Simulation summary

DFT-r2SCAN gives triclinic ZnAgF<sub>5</sub> (P-1) a Frohlich constant for electrons of 2.48, a binding energy of the electron polaron of 84 meV and an averaged LO-phonon energy E<sub>LO</sub> of 33 meV.